{"formula": "Ti6CuGe", "sg": "Pm-3", "xc": "isotropic Eliashberg theory in r2SCAN", "r2SCAN superconducting transition temperature from isotropic Eliashberg theory [K]": 0.0}
{"formula": "CeIrPt4Si", "sg": "No. 123", "xc": "isotropic Eliashberg theory in r2SCAN", "r2SCAN superconducting transition temperature from isotropic Eliashberg theory [K]": 0.0}